compound  symmetry  system  functional  remark  result
ordered Hf0.5Zr0.5O2  Pc, No. 7  defect pair of a fluorine atom occupying an oxygen lattice site and a hydrogen interstitial, polar orthorhombic phase, Hf and Zr in alternate (001) planes, charge +1, spin 1/2, on the O site with 1 Hf and 2 Zr at a mean 2.11 Å, about C1 symmetry, nucleus: Zr with 7 O at 2.07 to 2.21 Å, 3.34 Å from the atom with the most spin  PBEsol on HSE06 geometries  not checked against measurements; this charge is never the stable one  C_Q(⁹¹Zr) 16.3 MHz
the gas-phase dissociation TeO2Br2 → TeOBr2 + O  -  -  ωB97M-V//ωB97X-D3(BJ)  not checked against measurements  ΔE_diss(0 K) 1.96 eV
non-crystalline InGaZnO4  -  Ga atom (bonded to 4 O; 2.96 Å from the defect) at an O vacancy (charge 0; the missing O was bonded to 1 In and 2 Ga; nearest metals Ga at 1.9 Å, In at 2.2 Å, Ga at 3.0 Å, In at 3.0 Å and Zn at 3.5 Å)  LAK on r2SCAN geometries  such values missed their lab check; a learned potential made the glass; includes a lasting rearrangement of the glass  C_Q(⁷¹Ga) -26.6 MHz
NbN  P-6m2  interstitial Ru  r2SCAN meta-GGA  not checked against measurements  impurity formation energy of Ru with μ_Ru = E_bulk(Ru) 10.47 eV
gas-phase dissociative ionization e⁻ + IrCp(CO) → Ir(CO)⁺ + Cp + 2 e⁻  -  -  r2SCAN-D4//ωB97X-D3(BJ)  not checked against measurements; a ground state's spin is unsure  reaction threshold energy from thermochemistry at 0 K 11.95 eV
aqueous conversion of [As(OH)2(H2O)]⁺ (trigonal pyramidal, singlet) to [As(OH)2(H2O)2]⁺ (seesaw, singlet)  -  balanced by liquid water  ωB97M-V/SMD//B3LYP-D4 with no outer waters  not checked against measurements  standard ΔG at 25 °C 5.7 kJ/mol
a free-standing (101) film of 4 cation layers cut from anatase (I41/amd) TiO2  -  2×1 cell, with 1 H2O taken up on each face per 39 Å² cell  LDA on r2SCAN+rVV10 geometries  not checked against measurements; sensitive to the arrangement of H  magnitude of the vacuum potential step across the slab 0.00 eV
amorphous SiO2 film surface with an areal OH density of 4.1/nm²  -  full inhibitor layer of (tert-butyl)(dimethylamino)dimethylsilane (bound by SiMe2(tBu)(NMe2) + H* → SiC6H15* + C2H7N), 1.45 nm² cell, 2.1 molecules per nm²  ωB97M-V//r2SCAN+rVV10  r2SCAN+rVV10 missed its lab check on layers' densities and losses; one patch of a glass that a learned potential made; the slab has a lower form  mean reaction energy, ΔE_rxn, per molecule -1.05 eV; ΔE for re-adding the most weakly bound molecule to the layer -0.86 eV
a-Si3N4 with an areal density of 4.3 per nm² for NH2 and 4.3 per nm² for NH  -  reaction N-H* + MoO2Cl2 → N-MoO2Cl* + HCl at a full inhibitor layer of butanoic acid (bound by nPrCOOH + NH2* → C4H7O2* + NH3; 4.3 per nm²), less one molecule per cell,, 1.16 nm² cell, gas at 10 Pa  transition-state theory on ωB97M-V//r2SCAN+rVV10  not checked against measurements; its edge-sharing tetrahedra may be unusually reactive; one patch of a glass that a learned potential made; the slab has a lower form; with estimated vibrations  Arrhenius E_a of the reaction from the adsorbed state at 400 °C 1.52 eV; log10 k_fwd (k_fwd in s⁻¹, adsorbed reactant) at 400 °C 1.9; lg(k_rev/s⁻¹), T = 400 °C 9.6; base-10 logarithm of the reactive sticking coefficient, 400 °C -9.3
perovskite polymorph of SrTiO3  -  (110) film at +0.5% biaxial strain, space group P1  r2SCAN+rVV10  not checked against measurements; its symmetry isn't settled  energy cost of straining the stress-free cell 2.7 meV per formula unit; average in-plane normal stress (positive in tension) 1.6 GPa
the reaction Al(N(CH3)2)3Cl* → Al(N(CH3)2)2Cl* + N(CH3)2* on Al-terminated Al3Ta(110)  -  -  rev-vdW-DF2  this method puts whole depositions too far uphill  reaction energy for separately adsorbed reactants and products -1.00 eV
SiC (silicon carbide)  P6_3mc, No. 186  nitrogen on the carbon sublattice at the C core of a basal 90° Shockley partial, 4H polytype, Burgers vector 1/3⟨1-100⟩, line along ⟨11-20⟩, glide plane (0001), core structure: glide set, with the double-period reconstruction, one defect per 12.3 Å of line  HSE06 on r2SCAN geometries  the same calculation in r2SCAN missed its lab check in Si  defect–dislocation interaction energy, attraction counted as positive, Fermi energy 0.49 eV above the valence band edge 0.55 eV; defect–dislocation interaction energy, attraction counted as positive, Fermi energy 2.91 eV above the valence band edge 2.62 eV